Simulation summary

[r2SCAN meta-GGA] orthorhombic TaNbN2(010) surface (space group Pmm2), 4.4 Å thick film: near-Fermi-level density of states (DOS, window half-width ≈ 0.2 eV) = 0.902 states/eV per atom
[r2SCAN meta-GGA] trigonal CoPdNi(11-20) surface (space group P3m1), 6.6 Å thick film: near-Fermi-level density of states (DOS, window half-width ≈ 0.2 eV) = 0.767 states/eV per atom, spin polarization near E_F = -63.66 %, largest local spin magnetic moment μ_spin = 2.162 μ_B
[DFT-LDA] monoclinic WMoAs2I2 (space group Pm), 2D sheet, number of layers: 2: near-Fermi-level density of states (DOS, window half-width ≈ 0.2 eV) = 0.414 states/eV per atom
[r2SCAN+D3(BJ)] orthorhombic Sc2Ta2GaAs(110) surface (space group F222), 6.8 Å thick film: near-Fermi-level density of states (DOS, window half-width ≈ 0.2 eV) = 0.651 states/eV per atom
[WC] orthorhombic W3Re(010) surface (space group Immm), 4.4 Å thick film: near-Fermi-level density of states (DOS, window half-width ≈ 0.2 eV) = 0.833 states/eV per atom
[GGA-PBEsol] FeAl, (110)-oriented film, ~8 Å thick, outermost Al replaced by Co: near-Fermi-level density of states (DOS, window half-width ≈ 0.2 eV) = 1.189 states/eV per atom, spin polarization near E_F = -58.04 %, largest local spin magnetic moment μ_spin = 2.570 μ_B
[RPBE] Li3InGa, (11-20)-oriented film, film thickness ~9 Å: near-Fermi-level density of states (DOS, window half-width ≈ 0.2 eV) = 0.304 states/eV per atom
[GGA-PBE] tetragonal HfZrN2(110) surface (space group P4/mmm), 9.1 Å thick film: near-Fermi-level density of states (DOS, window half-width ≈ 0.2 eV) = 0.456 states/eV per atom
[optB88-vdW] triclinic ReSb4(010) surface (space group P-1), 12.9 Å thick film: near-Fermi-level density of states (DOS, window half-width ≈ 0.2 eV) = 0.486 states/eV per atom
[r2SCAN+rVV10] monoclinic TaMoS4 (space group Pm), 2D sheet, number of layers: 2: near-Fermi-level density of states (DOS, window half-width ≈ 0.2 eV) = 0.397 states/eV per atom
[GGA-PBEsol] Hf2TiC2O (space group I4/mmm), (110) surface, 9.1 Å film: near-Fermi-level density of states (DOS, window half-width ≈ 0.2 eV) = 0.322 states/eV per atom
[GGA-PBEsol] TaNbAsP (space group Imm2), (100) surface, 10.1 Å film: near-Fermi-level density of states (DOS, window half-width ≈ 0.2 eV) = 0.500 states/eV per atom
[GGA-PBE] LiCrRu2 (space group Fm-3m), (110) surface, 6.2 Å film (remark: doubtful): near-Fermi-level density of states (DOS, window half-width ≈ 0.2 eV) = 1.109 states/eV per atom
[GGA-PBEsol] rock-salt TaC (space group Fm-3m): near-Fermi-level density of states (DOS, window half-width ≈ 0.2 eV) = 0.319 states/eV per atom, mean Fermi speed = 9.497 10⁵ m/s
[GGA-PBEsol] W, (110)-oriented film, ~13 Å thick, outermost W replaced by Ru: near-Fermi-level density of states (DOS, window half-width ≈ 0.2 eV) = 1.119 states/eV per atom
[DFT-LDA] Cu, (001)-oriented film, ~11 Å thick, outermost Cu replaced by Au: near-Fermi-level density of states (DOS, window half-width ≈ 0.2 eV) = 0.299 states/eV per atom
[PBE+U] PtCoO2 delafossite (remark: doubtful): near-Fermi-level density of states (DOS, window half-width ≈ 0.2 eV) = 0.139 states/eV per atom
[WC] NiAs-type VP (space group P6_3/mmc): near-Fermi-level density of states (DOS, window half-width ≈ 0.2 eV) = 0.607 states/eV per atom, mean Fermi speed = 2.447 10⁵ m/s
[GGA-PBEsol] tetragonal Nb2TaCN2 (space group I4mm): near-Fermi-level density of states (DOS, window half-width ≈ 0.2 eV) = 0.450 states/eV per atom
[r2SCAN meta-GGA] IrCu5Al4 (space group C2/m): near-Fermi-level density of states (DOS, window half-width ≈ 0.2 eV) = 0.339 states/eV per atom
[optB88-vdW] monoclinic V2W3 (space group C2/m): near-Fermi-level density of states (DOS, window half-width ≈ 0.2 eV) = 0.619 states/eV per atom
[rVV10] TaWS4 (space group Cm), sheet, 1 layer: near-Fermi-level density of states (DOS, window half-width ≈ 0.2 eV) = 0.414 states/eV per atom
[RPBE] tetragonal SnP(100) surface, 9.5 Å thick film: near-Fermi-level density of states (DOS, window half-width ≈ 0.2 eV) = 0.611 states/eV per atom
[r2SCAN meta-GGA] rutile VO2(001) surface, 7.1 Å thick film: near-Fermi-level density of states (DOS, window half-width ≈ 0.2 eV) = 0.335 states/eV per atom, spin polarization near E_F = 99.88 %, largest local spin magnetic moment μ_spin = 1.058 μ_B
[GGA-PBEsol] rhombohedral Fe3Ni2(0001) surface (space group R-3m), 12.1 Å thick film: near-Fermi-level density of states (DOS, window half-width ≈ 0.2 eV) = 1.270 states/eV per atom, spin polarization near E_F = -73.03 %, largest local spin magnetic moment μ_spin = 3.014 μ_B
[GGA-PBE] orthorhombic NbMo(010) surface (space group Cmmm), 18.2 Å thick film: near-Fermi-level density of states (DOS, window half-width ≈ 0.2 eV) = 0.746 states/eV per atom
[DFT-LDA] rhombohedral Pb5Sb(10-10) surface (space group R32), 6.9 Å thick film (remark: doubtful): near-Fermi-level density of states (DOS, window half-width ≈ 0.2 eV) = 0.353 states/eV per atom
[PBE+D3(BJ)] trigonal InGaNSb (space group P3m1): near-Fermi-level density of states (DOS, window half-width ≈ 0.2 eV) = 0.207 states/eV per atom
[r2SCAN meta-GGA] rhombohedral Cu2Al3(10-11) surface (space group R-3m), 9.8 Å thick film (remark: doubtful): near-Fermi-level density of states (DOS, window half-width ≈ 0.2 eV) = 0.287 states/eV per atom
[DFT-LDA] monoclinic Ni3In2Sb2(010) surface (space group Cm), 10.2 Å thick film: near-Fermi-level density of states (DOS, window half-width ≈ 0.2 eV) = 0.601 states/eV per atom
[GGA-PBEsol] cubic In(110) surface (space group Im-3m), 16.2 Å thick film: near-Fermi-level density of states (DOS, window half-width ≈ 0.2 eV) = 0.556 states/eV per atom
[DFT-LDA] monoclinic NiCoB2 (space group P2_1/m): near-Fermi-level density of states (DOS, window half-width ≈ 0.2 eV) = 0.470 states/eV per atom